Calculated properties

cassiterite (SnO2), biaxially strained by +2% in the (110) plane, cell otherwise fixed by PBEsol (remark: without LO-TO splitting) -> top zone-centre optical mode 696 cm⁻¹; vs experimental value: unstrained SnO2 (rutile, P42/mnm): highest zone-centre phonon = 776 cm⁻¹ (B2g Raman)
monoclinic S3 Se7 Sn5 (Cm) by PET-OMat-S+D3(BJ) (machine-learned potential) -> arithmetic mean of the Voigt and Reuss shear moduli 18.63 GPa, E_Hill 47.50 GPa, Poisson's ratio (Hill) 0.275
orthorhombic B3 N4 Sb1 (Imm2), in the AlB3N4 lattice by GFN1-xTB (tight binding) (remark: doubtful: it relaxed to a cell whose proportions differ from the given one's by over 8%) -> density of electronic states g(E) within roughly 0.2 eV on either side of the Fermi level 0.460 states/eV per atom
Pb2SSe (P4/mmm), +1.2% biaxial strain in the (001) plane by PBE -> strain perpendicular to the (001) plane -0.300 %
MnCl2, sheet by PBE -> lowest zone-centre optic mode frequency (negative when imaginary) 127.5 cm⁻¹
rhombohedral Cl6 Ge1 Zn1 (R-3) by HSE06@PBE -> theoretical lowest direct band-gap energy E_dir 2.438 eV
HfZrTi2S8 (Amm2) by MACE-MPA-0 (machine-learned potential) -> atomic volume 19.2 A^3/atom
rhombohedral Li2 Mn1 O8 V3 (R3m) by PBEsol -> density 4.198 g/cm³, ⟨dNN⟩ 1.924 Å, unit-cell edge length a 5.719 Å, unit cell dimension c 14.64 Å, mean distance d_avg of the 6 nearest atoms from the V site 1.941 Å
BiSc2InN4 (P4/mmm), -2% biaxial strain in the (001) plane by PET-OMat-S (machine-learned potential) -> atomic volume 13.1 A^3/atom
cubic Al1 Pt1 W6 (Pm-3), biaxially strained by +1.5% in the (001) plane, cell otherwise fixed by PBE -> ⟨dNN⟩ 2.580 Å, shortest W–neighbor distance in the first coordination shell 2.476 Å, maximum first-shell W–neighbour separation r_max 3.114 Å
triclinic Al1 Cu1 (P-1) by LDA -> density of electronic states g(E) within roughly 0.2 eV on either side of the Fermi level 0.224 states/eV per atom
rhombohedral Be1 Pb1 S2 (R3m) by LDA (remark: doubtful: the gap is so narrow that the bands may be crossed or inverted) -> theoretical lowest direct band-gap energy E_dir 0.941 eV